Calculated properties

| Crystal | Symmetry | Case | Method | Remark | Result |
|---|---|---|---|---|---|
| chalcopyrite CuTlS₂ | - | neutral antisite thallium on the sulfur sublattice (Tl_S), 32-site supercell | r²SCAN | - | theoretical E_LUMO − E_HOMO 0.000 eV |
| Ta₃Si₅C₈ | P3m1, No. 156 | niobium dopant on a tantalum site (Nb_Ta) (site 1 of 3), 11.1% Nb substitution | rMS-RPBEl | - | mean density of states in a window of roughly ±0.4 eV centred on EF 0.299 states/eV per atom |
| rhombohedral barium bismuthate | - | lead dopant on a bismuth site (Pb_Bi) (site 1 of 2), 1-in-6 replacement | OFR2 | doubtful: it includes the strain energy of another functional's geometry | energy of substitution 0.40 eV |
| CaPt₂Ga₂ | P4/nmm, No. 129 | - | HSE | - | theoretical bandgap energy 0.00 eV |
| Ca₂Ni₃AlSi₄ | P4̄m2, No. 115 | - | HISS | - | mean density of states in a window of roughly ±0.4 eV centred on EF 0.304 states/eV per atom |
| Sr2Ag2In | P4/mbm | (101) surface, 9.4 Å film | r²SCAN | - | E_surf 0.64 J/m^2 |
| AuAgSn₂ | P2₁/m, No. 11 | - | r²SCAN | doubtful: it relaxed to a cell whose proportions differ from the given one's by over 8% | formation enthalpy 0.02 eV/atom |
| WIr₂Rh | Amm2, No. 38 | - | HISS | - | mean density of states in a window of roughly ±0.4 eV centred on EF 0.460 states/eV per atom |
| Ca₃Zn | Cmcm, No. 63 | - | GGA-PBEsol | - | mean density of states in a window of roughly ±0.4 eV centred on EF 1.090 states/eV per atom |
| Pt3Ag5 | R-3m | - | MS1 | - | mean density of states in a window of roughly ±0.4 eV centred on EF 0.434 states/eV per atom |
| LaPd4In2 | - | (101) film, about 9 Å thick (on the ordered crystal's own axes), with Sn for the outermost In | r²SCAN | - | mean density of states in a window of roughly ±0.2 eV centred on EF 0.414 states/eV per atom |
| Yb₃Pt₄ | R3̄, No. 148 | - | r²SCAN | doubtful | mean density of states in a window of roughly ±0.4 eV centred on EF 6.545 states/eV per atom |
| K₂NiTe₂ | C2/m, No. 12 | - | PET-OMat-S (machine-learned potential) | - | cell volume per atom 31.9 Å³/atom |
| Ga₃Al₅As₈ | Pmm2, No. 25 | neutral antisite gallium on the aluminum sublattice (Ga_Al) (site 2 of 4), 64-site supercell | DD-r2SCANH | - | theoretical largest gap near EF 2.233 eV; theoretical E_LUMO − E_HOMO 2.233 eV |
| RbFeO6I | P312 | (11-20) surface, 10.1 Å film | GGA-PBEsol | - | E_surf 0.78 J/m^2 |
| strontium dialuminate | C2/c, No. 15 | tellurium dopant on an aluminum site (Te_Al) (site 1 of 2), 1-in-8 replacement | LDA | - | total spin moment per cell 1.001 μ_B; maximum local spin moment 0.336 μ_B |
| beta-tin(II) tetraborate | - | substitutional zinc impurity at the boron site (site 1 of 2), 1 in 16 | MS-B86bl | - | theoretical largest gap near EF 3.199 eV; theoretical E_LUMO − E_HOMO 0.349 eV |
| Tl₂ZrF₆(101̄0) | P3̄m1, No. 164 | 5.3-Å-thick slab | vdW-DF3-opt2 | - | EA 2.43 eV |
| Co₃AlCu₃ | Cm, No. 8 | - | GGA-PBEsol | - | net magnetization 0.69 Bohr magnetons per atom |
| trigonal barium disilicide | P3̄m1, No. 164 | tungsten dopant on a barium site (W_Ba), 1-in-9 replacement | r²SCAN | - | energy of substitution 4.45 eV |
| Pt₃Bi₄Te₂(101̄0) | P31m, No. 157 | 6.1-Å-thick slab | r²SCAN | - | workfunction 4.57 eV |
| LiRh₄GaO₈ | F4̄3m, No. 216 | - | r2SCAN+rVV10 | - | theoretical largest gap near EF 1.206 eV; theoretical E_LUMO − E_HOMO 1.206 eV |
| In5Al3As8 | Pm | neutral In vacancy (site 2 of 5), 32-atom cell | GGA-PBEsol | doubtful: the moment doesn't fit the electron count, so bands are partly filled on this k-mesh | total spin moment per cell 0.763 μ_B; maximum local spin moment 0.207 μ_B |
| CrFeSi | F-43m | (110) surface, 5.6 Å film | r²SCAN | doubtful | E_surf 2.40 J/m^2 |